Calculated properties

CaLu2HfO6 in P21 was studied in r2SCAN, where its ρ equals 8.57 g/cm^3, its energy relative to the most stable decomposition products equals 51 meV per atom and its cohesive energy per atom equals 7.12 eV atom⁻¹. monoclinic NaAgBi2O4 in C2 was studied in r2SCAN, where its ρ equals 8.07 g/cm^3, its energy relative to the most stable decomposition products equals 62 meV per atom and its cohesive energy per atom equals 3.61 eV atom⁻¹. trigonal CdAl3P3Se in P3m1 was studied in r2SCAN+rVV10, where its ρ equals 3.45 g/cm^3, its energy relative to the most stable decomposition products equals 38 meV per atom and its cohesive energy per atom equals 3.93 eV atom⁻¹. Within r2SCAN, orthorhombic Fe2MnGa in Cmcm is found to have a ρ of 7.67 g/cm^3, a cohesive energy per atom of 3.96 eV atom⁻¹ and a density of states at the Fermi level of 0.55 per eV per atom. Within r2SCAN+rVV10, monoclinic Cd3TeO6 in P2_1/c is found to have a ρ of 7.51 g/cm^3, an energy relative to the most stable decomposition products of -55 meV per atom and a cohesive energy per atom of 3.73 eV atom⁻¹. orthorhombic Sr2Ru3PdAs4 in C222 was studied in r2SCAN, where its ρ equals 7.25 g/cm^3, its cohesive energy per atom equals 4.58 eV atom⁻¹ and its density of states at the Fermi level equals 0.398 per eV per atom. Within r2SCAN+U, tetragonal Fe2V4O13 in P-4 is found to have a ρ of 2.13 g/cm^3. As measured, Fe2V4O13 (phase not stated) has a density of 3.12 g/cm³ (crystalline phase). cubic Rb2PdH6 in Fm-3m was studied in r2SCAN+rVV10, where its ρ equals 3.14 g/cm^3, its energy relative to the most stable decomposition products equals -24 meV per atom and its cohesive energy per atom equals 2.52 eV atom⁻¹.